First-principles data

Compound, Symmetry, Case, Functional, Remark, Result
CoInTi2, #216, -, DFT (r2SCAN), doubtful, density of states within about 0.2 eV of the Fermi level 0.716 states/eV per atom; mean Fermi velocity 1.625 10⁵ m/s; spin polarisation near the Fermi level 93.43 %; largest spin moment on one atom 1.493 μB
GeHf2, #140, -, rev-vdW-DF2, -, density of states within about 0.2 eV of the Fermi level 0.381 states/eV per atom
GaLi2, #63, "+2% strain along [010], no Poisson relaxation", DFT (PBEsol), -, "density of states within about 0.2 eV of the Fermi level 0.242 states/eV per atom; energy relative to the unstrained cell 1.074 meV/atom; uniaxial stress, positive in tension 1.016 GPa"
NbPtCu4, F-43m, -, MS-PBEl, -, density of states within about 0.2 eV of the Fermi level 0.578 states/eV per atom
MgSc2Cd, Fm-3m, on the lattice of MgSc2In, DFT-LDA, -, density of states within about 0.2 eV of the Fermi level 1.139 states/eV per atom; mean Fermi velocity 2.205 10⁵ m/s
Mo6OSn2, #225, -, DFT-LDA, -, density of states within about 0.2 eV of the Fermi level 0.808 states/eV per atom
Cu2Ga2ScY, #164, external pressure of 6 GPa, vdW-DF3-opt1, -, density of states within about 0.2 eV of the Fermi level 0.494 states/eV per atom
Pt2SnSr2, #71, -, WC, -, density of states within about 0.2 eV of the Fermi level 0.540 states/eV per atom
AsSeSn2, #166, -, SCAN+rVV10, -, density of states within about 0.2 eV of the Fermi level 0.529 states/eV per atom; mean Fermi velocity 7.076 10⁵ m/s
Heusler InMgPd2, -, cell parameters taken from TiPd2In, r2SCAN+SOC, -, density of states within about 0.2 eV of the Fermi level 0.359 states/eV per atom
CuRu2Sc3, #123, -, TPSS, -, density of states within about 0.2 eV of the Fermi level 0.594 states/eV per atom
CSi7Sn2, #160, -, DFT-LDA, -, density of states within about 0.2 eV of the Fermi level 0.116 states/eV per atom
Al3AuIn2Sc3, #189, -, DFT (PBEsol), -, density of states within about 0.2 eV of the Fermi level 0.432 states/eV per atom; shear modulus (Hill average) 56.19 GPa; Young's modulus (Hill average) 140.1 GPa; elastic constant C11 151.9 GPa; elastic constant C12 52.70 GPa; elastic constant C13 66.90 GPa
Au4Lu, #139, -, DFT (PBEsol), -, density of states within about 0.2 eV of the Fermi level 0.405 states/eV per atom; shear modulus (Hill average) 31.83 GPa; Young's modulus (Hill average) 88.52 GPa; elastic constant C11 163.8 GPa; elastic constant C12 130.5 GPa; elastic constant C13 109.7 GPa
AlCHf2, #160, -, HSE12, -, density of states within about 0.2 eV of the Fermi level 0.185 states/eV per atom; mean Fermi velocity 7.679 10⁵ m/s
Al2Fe3Ga, #123, -1.2% biaxial strain parallel to (001), PBEsol+SOC, -, "density of states within about 0.2 eV of the Fermi level 1.076 states/eV per atom; largest spin moment on one atom 0.773 μB; largest orbital moment on one atom, in size 0.041 μB"
CGe2Sn, #160, external pressure of 2 GPa, r2SCAN+SOC, -, density of states within about 0.2 eV of the Fermi level 0.039 states/eV per atom
Ni2GaSb, P-6m2, on the lattice of Ni2SnSb, BLYP, -, density of states within about 0.2 eV of the Fermi level 0.714 states/eV per atom; mean Fermi velocity 5.082 10⁵ m/s
ordered Ti0.5Zr0.5SnSb, #99, -, DFT (r2SCAN), -, density of states within about 0.2 eV of the Fermi level 0.456 states/eV per atom
Mg2Pd, #140, -, DFT (PBEsol), doubtful, density of states within about 0.2 eV of the Fermi level 0.259 states/eV per atom
AsLaTi, #129, -, hybrid DFT (HSE06), -, density of states within about 0.2 eV of the Fermi level 0.622 states/eV per atom
Cr2W, #227, -, r2SCAN+SOC, -, density of states within about 0.2 eV of the Fermi level 1.221 states/eV per atom
Al2Sc3Zn, #123, -, HSEsol, -, density of states within about 0.2 eV of the Fermi level 0.392 states/eV per atom
AsHfSb, #129, -, DFT (PBEsol), -, density of states within about 0.2 eV of the Fermi level 0.331 states/eV per atom; shear modulus (Hill average) 37.38 GPa; Young's modulus (Hill average) 100.1 GPa; elastic constant C11 158.0 GPa; elastic constant C12 114.2 GPa; elastic constant C13 51.80 GPa